Formula & Case & Theory & Computed VBM–CBM gap [eV] \\
\hline
cubic AlK₃F₆ & +2% biaxial strain in the (001) plane & GW (G0W0 from r2SCAN) & 10.4 \\